| Crystal | Space group | Theory | Remark | top zone-centre optical mode [cm^-1] |
|---|---|---|---|---|
| tetragonal Al$_4$CoPt$_2$ | P4/mmm | GGA-PBEsol | without LO-TO splitting | 371 |
| tetragonal GeIn$_5$S$_4$ | I4/m | SevenNet-l3i5 (machine-learned potential) | without LO-TO splitting | 190 |